Crystal, Space group, Theory, Remark, Formation energy [eV per atom]
ordered Ta0.5Nb0.5P, Imm2, PBEsol, -, -1.06
Sb2B3N5, Fmm2, rev-vdW-DF2, -, -0.03
CaPbTi2O6, P4mm, PBEsol, -, -2.82
HfZr3O8, P2, SCAN, doubtful: it includes the strain energy of another functional's geometry, -3.83